Simulation summary

formula; space group; system; functional; remark; result
Rh(111) (clean surface); -; "surface Rh atom (bonded to 9 Rh, and to 2 C of the adsorbate; 0.2 Å above the adsorbate-free surface's top heavy atom) beside intact adsorbed Pt(MeCp)Me3, coverage 1.01 × 10¹⁴ cm⁻²"; r²SCAN+rVV10; partly dissociated, with a bond stretched by over 18%; "shortest bond length Rh-Rh 2.63 Å; longest bond length Rh-Rh 2.79 Å; shortest bond length Rh-C (to the adsorbate) 2.16 Å; longest bond length Rh-C (to the adsorbate) 2.18 Å"
bond cleavage in SiH3CH3* giving SiH2CH3* + H* on Si-terminated C54-TiSi2(111) after preadsorption of 5.9 I atoms nm⁻²; -; A = 1.36 nm²; harmonic transition-state theory on RPBE//rev-vdW-DF2; "the layer has a lower arrangement that the search missed; the layer rearranges into a higher form than its reference, and a lower one may exist"; log10 of the reaction probability per collision from the gas (300 °C, if the layer doesn't block it) -17.1
indium gallium oxide (amorphous, 1 In per 2 Ga); -; "O atom (bonded to 2 In and 1 Ga; 2.78 Å from the defect) at an O vacancy with one H 2.7 Å away (charge -1; as H on metal; the missing O was bonded to 1 In and 2 Ga; the metals nearest to the vacant site are Ga at 0.8 Å, In at 2.3 Å, Ga at 2.8 Å, Ga at 3.2 Å and Ga at 3.5 Å)"; LAK on r²SCAN geometries; "such values missed their lab check; a learned potential made the glass; metals trap two of the electrons, and in HSE06 such forms are almost never as stable as charge +1"; quadrupole coupling C_Q of ¹⁷O 5.59 MHz
wurtzite aluminum nitride; -; B_Al-Hf_Al complex, lowest formation energy configuration for each q; r²SCAN; "the spin is unsure; not checked against measurements"; "relaxation volume (charge -1, Fermi level at the valence band top) 5.5 Å³; relaxation volume (charge -1, Fermi level at the conduction band bottom) -1.2 Å³; slope of the formation energy with tensile biaxial strain in the (001) plane (charge -1, Fermi level at the valence band top) -269 meV/%; slope of the formation energy with tensile strain under uniaxial stress along [100] (charge -1, Fermi level at the valence band top, minimum over orientations) -142 meV/%; slope of the formation energy with tensile strain under uniaxial stress along [100] (charge -1, Fermi level at the valence band top, maximum over orientations) -36 meV/%"
Al(CH3CH(CH2)CH3)3 adsorbed on Al/Ni-terminated NiAl(110) precovered with 1.2 iPr-amd per nm²; -; 1.64 nm² cell, iPr-amd: N,N'-diisopropylacetamidinate; r²SCAN+rVV10//rev-vdW-DF2; "the same calculation in rev-vdW-DF2 missed its lab check on clean surfaces; it may split as it lands; an adsorbed state may be short-lived; it binds differently on the clean surface"; change in adsorption energy from the clean surface (positive if weaker) 0.73 eV
clean (100) surface of Si0.5Ge0.5 with a p(2×2) arrangement of buckled dimers; -; one impact of a neutral 35 eV Ar atom, normal incidence, aim offset 0.1 Å from the highest Si atom, miss distances 0.10 Å from Si at 0.9 Å depth and 1.97 Å from Ge at 3.1 Å depth, slab 0 K, depth below the host's highest atom, negative above; r²SCAN molecular dynamics; one trajectory, not a mean; gain in potential energy (at 288.4 fs) 19.66 eV
amorphous SiO2/amorphous InGaZnO4 heterostructure; -; "In atom (bonded to 5 O at 2.01 to 2.15 Å; 3.8 Å from the defect's centre; 4.8 Å into the amorphous InGaZnO4 from the interface) at interstitial O (charge 0; 3.2 Å into the amorphous InGaZnO4 from the interface) in a stack"; HSE06; "one small model of the interface; includes a wider rearrangement of the stack"; intrinsic-atomic-orbital (IAO) charge of In (ground state) 1.17 e
an extra Ir atom in silicon-rich hydrogenated amorphous silicon nitride (SiN:H) with 13% H; -; charge 0, mean over cells' lowest sites; DD-PBE0 on r²SCAN geometries; "not checked against measurements; the glass is a bond-switching model; an electronic state is unsure"; solution energy (against a free Ir atom) -6.33 eV
surface step Ir(CF3C(O)CC(CF3)O)(CO)2* → Ir(CO)2* + CF3C(O)CC(CF3)O* on the Ir(100) surface; -; -; r²SCAN+rVV10//rev-vdW-DF2; the same calculation in rev-vdW-DF2 missed its lab check; activation barrier from the adsorbed reactant 0.21 eV
wurtzite gallium(III) nitride; -; Sc_Ga-N_i complex, lowest formation energy configuration for each q; r²SCAN; not checked against measurements; "lowest principal value of the elastic dipole (positive if it expands the crystal) (charge -1, Fermi level at the valence band top) 14.3 eV; middle principal value of the elastic dipole (positive if it expands the crystal) (charge -1, Fermi level at the valence band top) 17.1 eV; highest principal value of the elastic dipole (positive if it expands the crystal) (charge -1, Fermi level at the valence band top) 29.1 eV"
the reaction RuCl2(CO)3* → RuCl(CO)3* + Cl* on Ru(0001) precovered with 7.9 CO per nm²; -; 1.02 nm² cell; harmonic transition-state theory on optB88-vdW//rev-vdW-DF2; "the same calculation in rev-vdW-DF2 missed its lab check on clean surfaces' barriers; may be too fast, as any rise to the separated fragments isn't counted"; "log10 of the forward rate constant in s⁻¹ (200 °C) 10.4; log10 of the forward rate constant in s⁻¹ (300 °C) 10.8; log10 of the forward rate constant in s⁻¹ (400 °C) 11.0; log10 of the reaction probability per collision from the gas (300 °C, if the layer doesn't block it) 0.0"
Co(0001) (clean surface); -; reacted H2Se (split into Se (on Co) and 2 × H (on Co)), coverage 1.19 × 10¹⁴ cm⁻²; r²SCAN on r²SCAN+rVV10 geometries; other products may be lower; work function with the adsorbate 5.06 eV
zincblende gallium(III) phosphide; No. 216; Mg_Ga-Zn_Ga complex, net charge -1, electron spin 1/2, roughly Cs local symmetry; DD-PBE0 on HSE06 geometries; probably depends on the cell's size; "net spin on all the Ga atoms 0.07 electrons; net spin on all the Mg atoms 0.03 electrons; net spin on all the P atoms 0.87 electrons; net spin on all the Zn atoms 0.03 electrons"
cubic As1 In4 P3; No. 215; Ni_i defect, chemically ordered alloy; DD-RSH-CAM; -; "distance from the Ni atom to its nearest neighbour, P (charge +2) 2.46 Å; distance from the Ni atom to its nearest neighbour, P (charge +1) 2.52 Å"
wurtzite zinc(II) oxide; No. 186; Li_Zn-N_O complex, charge -1, spin 1/2, about C3v symmetry, nucleus: Li with 3 O at 1.92 Å and 1 N at 2.32 Å, part of the defect, 2.32 Å from the atom with the most spin; r²SCAN on HSE06 geometries; -; "isotropic ⁷Li hyperfine coupling a 5.70 MHz; axial ⁷Li hyperfine coupling b (A∥ = a + 2b) 3.25 MHz; quadrupole coupling eQVzz/h of ⁷Li -0.29 MHz; net spin on the atom (in its Voronoi cell) 0.036 electrons"
bare monoclinic HfO2(-111); -; "band of the symmetric C-H stretch of CH3 bonded to N (the higher in wavenumber of 2 such; 2 modes per cell) at the reacting site after the step SiMe2(NMe2)2 → SiMe2(NMe2)* + NMe2*, 1.3 nm² cell"; rev-vdW-DF2; the product may have lower forms; mean length of the stretching bonds 1.105 Å
MgZnO2; Pmc21; Ir on Zn's site, an ordered alloy; r²SCAN with HSE06 band edges; a further charge may be stable; "highest stable charge 3 e; lowest stable charge -1 e"
Al on In's site near the interface of amorphous HfO2 on amorphous In3GaZn2O8; -; 0.6 Å into the amorphous In3GaZn2O8 from interface 2, at a site bonded to 6 O; HSE06; one site in one model; "net spin moment (charge state 0) 0.00 μB; length of the Al atom's shortest bond, to O (charge state 0) 1.785 Å; intrinsic atomic orbital (IAO) charge of the Al atom (charge state 0) 1.20 e"
amorphous hydrogenated silicon carbonitride (a-SiCN:H) containing 21 at.% hydrogen (Si46N32C26H28 model); -; reaction Si-N + H2 → Si-H + H-N of one molecule with one Si-N bond, average of 3 typical bonds; r²SCAN on r²SCAN+rVV10 geometries; "barely checked against measurements; the glass is a bond-switching model; this glass's gap and easiest reactions may be those of defects; probably about 0.2 eV too low, to judge by coupled cluster on molecules; many such bonds gave no path; at some sites the attacked bond doesn't fully break"; "transition-state energy (relative to the free gas and the empty glass) 2.54 eV; activation barrier (from the molecule's lowest state beside the bond) 1.57 eV"
N dangling bond (backed by three Ga) near the interface of Al2SiO5 on GaN(0001); -; 1.1 Å into the GaN from interface 2, the N face, (000-1), of GaN against Al2SiO5, total charge +1, reaction: among the atoms of N-H + H on an anion, a step that breaks N-H and O-H and forms N-H and O-H; HISS; "one path at one site in one model; a more direct path may be much lower; more than one step, with one saddle converged; not checked against measurements"; energy of the transition state relative to the neutral dangling bond alone, H2 in the gas and a hole at the valence edge of GaN -2.78 eV
Cu(100) (clean surface); -; "surface Cu atom (bonded to H and 8 Cu, and to Si of the adsorbate; 0.1 Å above the adsorbate-free surface's top heavy atom; one of 4 alike) beside reacted Si2H6 (split into 2 × SiH3 (on Cu)), coverage 0.99 × 10¹⁴ cm⁻²"; r²SCAN on r²SCAN+rVV10 geometries; other products may be lower; "Bader charge of Cu (ground state) 0.07 e; Bader charge of Cu (with the core hole, counting its charge) 0.56 e"
indium gallium oxide (amorphous, 3 In per 1 Ga); -; "O atom (neighbours In at 2.11 Å (which has 5 O), In at 2.23 Å (5 O), In at 2.25 Å (6 O), In at 2.30 Å (6 O); 3.38 Å from the defect) at an O vacancy holding one H (charge +1; as H on metal; the missing O was bonded to 4 In; nearest metals In at 2.2 Å, In at 2.3 Å, In at 2.3 Å, In at 2.4 Å and In at 3.6 Å)"; HSE06 ΔSCF on r²SCAN geometries; "not checked against measurements; a learned potential made the glass; without the cell's charged background, about 0.2 eV higher per unit of positive charge"; core-level O 1s binding-energy shift (relative to its element's mean in the defect-free film) 0.19 eV
HO2⁻ cleavage of the Si–N bond in SiH(OH)2–NHSiH3 (Si3N4 cluster model) in aqueous solution, without O–O bond scission; -; plus 3 explicit H2O, etchant conc. 1 M, proceeding associatively; DLPNO-CCSD(T)/CBS//B3LYP-D4 plus ωB97M-V/SMD solvation; "this method missed its lab check; the change with temperature is unreliable; ωB97M-V's Si-N barriers are far below those from measured etch rates"; log10 of the Eyring rate per bond in s⁻¹ (80 °C, 1 mol/L of etchant) 7.5
bilayer of GaSe-type GaInS2 (S-In-Ga-S from the bottom) on PtSe2 in AbC AbbA stacking; -; atomic planes listed from the bottom, A/B/C for anions, layers strained to share one in-plane unit cell; optB86b-vdW; "not checked against measurements; sensitive to the choice of valence shells"; interlayer spacing between the facing atomic planes 2.913 Å